Calculated properties

Q: What does r2SCAN give for MoIrPt in Imm2?
A: The modulus of the iridium nuclear quadrupole coupling e²Qq/h is 132 MHz, the Ir NQR frequency ν_NQR (highest line) is 67.2 MHz, the principal EFG component Vzz at the Pt site is -6.26 ×10²¹ V/m² and the asymmetry parameter of the electric field gradient at Pt is 0.68.

Q: What does r2SCAN give for La4RuSb in P2_1/m, no. 11?
A: The modulus of the antimony nuclear quadrupole coupling e²Qq/h is 65.3 MHz and the Sb NQR frequency ν_NQR (highest line) is 19.3 MHz.

Task: estimate the r2SCAN result for Cu2Au3Zn3 in P-62m, no. 189.
Answer: modulus of the gold nuclear quadrupole coupling e²Qq/h 247 MHz and Au NQR frequency ν_NQR (highest line) 130 MHz

Q: What does r2SCAN give for Mo2CoIr in Pmm2, no. 25?
A: The modulus of the iridium nuclear quadrupole coupling e²Qq/h is 96.7 MHz and the Ir NQR frequency ν_NQR (highest line) is 51.8 MHz.

Task: estimate the r2SCAN result for Cu2Au4Al in I4/mmm, no. 139.
Answer: modulus of the gold nuclear quadrupole coupling e²Qq/h 195 MHz and Au NQR frequency ν_NQR (highest line) 103 MHz

Task: estimate the r2SCAN result for Ti2NiIrCu2Al2 in P-4m2, no. 115.
Answer: modulus of the nickel nuclear quadrupole coupling e²Qq/h 0.260 MHz, Ni NQR frequency ν_NQR (highest line) 0.130 MHz, principal EFG component Vzz at the Ir site 1.46 ×10²¹ V/m², asymmetry parameter of the electric field gradient at Ir 0.00, modulus of the iridium nuclear quadrupole coupling e²Qq/h 28.9 MHz and Ir NQR frequency ν_NQR (highest line) 14.4 MHz

Task: estimate the r2SCAN result for SrIrGe2Si in I4mm, no. 107.
Answer: modulus of the iridium nuclear quadrupole coupling e²Qq/h 67.4 MHz and Ir NQR frequency ν_NQR (highest line) 33.7 MHz

Task: estimate the r2SCAN result for CrIr in Pnma, no. 62.
Answer: modulus of the iridium nuclear quadrupole coupling e²Qq/h 97.3 MHz and Ir NQR frequency ν_NQR (highest line) 51.3 MHz

Q: What does r2SCAN give for CoIrPt in I4mm?
A: The modulus of the iridium nuclear quadrupole coupling e²Qq/h is 90.2 MHz, the Ir NQR frequency ν_NQR (highest line) is 45.1 MHz, the principal EFG component Vzz at the Pt site is 6.38 ×10²¹ V/m² and the asymmetry parameter of the electric field gradient at Pt is 0.00.

Q: What does r2SCAN+rVV10 give for C9H14Cl3HgN in Ama2, no. 40?
A: The modulus of the mercury nuclear quadrupole coupling e²Qq/h is 233 MHz and the Hg NQR frequency ν_NQR (highest line) is 125 MHz.

Task: estimate the r2SCAN result for MgPdPtAu in Pmmm, no. 47.
Answer: modulus of the gold nuclear quadrupole coupling e²Qq/h 154 MHz and Au NQR frequency ν_NQR (highest line) 82.9 MHz

Q: What does r2SCAN give for CoIr2Ge4 in C2/m?
A: The modulus of the iridium nuclear quadrupole coupling e²Qq/h is 358 MHz and the Ir NQR frequency ν_NQR (highest line) is 182 MHz.

Q: What does r2SCAN give for LaRuIrP2 in I-4m2, no. 119?
A: The modulus of the ruthenium nuclear quadrupole coupling e²Qq/h is 9.95 MHz, the Ru NQR frequency ν_NQR (highest line) is 2.99 MHz, the principal EFG component Vzz at the Ir site is 9.43 ×10²¹ V/m², the asymmetry parameter of the electric field gradient at Ir is 0.00, the modulus of the iridium nuclear quadrupole coupling e²Qq/h is 186 MHz and the Ir NQR frequency ν_NQR (highest line) is 93.1 MHz.

Task: estimate the r2SCAN result for Mg8IrAu2 in C2/m, no. 12.
Answer: modulus of the gold nuclear quadrupole coupling e²Qq/h 168 MHz and Au NQR frequency ν_NQR (highest line) 88.3 MHz

Task: estimate the r2SCAN result for BaAuGa2Sn in Imm2, no. 44.
Answer: modulus of the gold nuclear quadrupole coupling e²Qq/h 98.0 MHz and Au NQR frequency ν_NQR (highest line) 55.1 MHz

Q: What does r2SCAN give for La3Ir4Sn4 in I-43m, no. 217?
A: The modulus of the iridium nuclear quadrupole coupling e²Qq/h is 76.6 MHz and the Ir NQR frequency ν_NQR (highest line) is 38.3 MHz.

Task: estimate the r2SCAN result for LaIr2Sn2 in I4/mmm, no. 139.
Answer: modulus of the iridium nuclear quadrupole coupling e²Qq/h 126 MHz and Ir NQR frequency ν_NQR (highest line) 62.9 MHz

Q: What does r2SCAN give for CoIr2Ga3 in P4/mmm, no. 123?
A: The modulus of the iridium nuclear quadrupole coupling e²Qq/h is 53.0 MHz and the Ir NQR frequency ν_NQR (highest line) is 26.5 MHz.

Q: What does r2SCAN give for CsAu(NH3) in C2/c, no. 15?
A: The modulus of the gold nuclear quadrupole coupling e²Qq/h is 223 MHz and the Au NQR frequency ν_NQR (highest line) is 119 MHz.

Q: What does r2SCAN give for K2IrH2F8 in P21/c?
A: The modulus of the iridium nuclear quadrupole coupling e²Qq/h is 624 MHz and the Ir NQR frequency ν_NQR (highest line) is 312 MHz.

Task: estimate the r2SCAN result for SrAu in Pnma, no. 62.
Answer: modulus of the gold nuclear quadrupole coupling e²Qq/h 168 MHz and Au NQR frequency ν_NQR (highest line) 89.9 MHz

Q: What does r2SCAN give for RbOsTeO6 in P312, no. 149?
A: The modulus of the osmium nuclear quadrupole coupling e²Qq/h is 181 MHz and the Os NQR frequency ν_NQR (highest line) is 91.0 MHz.

Task: estimate the r2SCAN result for Cu2AuSi in Pmmm, no. 47.
Answer: modulus of the gold nuclear quadrupole coupling e²Qq/h 36.9 MHz and Au NQR frequency ν_NQR (highest line) 20.4 MHz

Q: What does r2SCAN+rVV10 give for RbHg2InBr8 in P-1?
A: The modulus of the mercury nuclear quadrupole coupling e²Qq/h is 303 MHz and the Hg NQR frequency ν_NQR (highest line) is 157 MHz.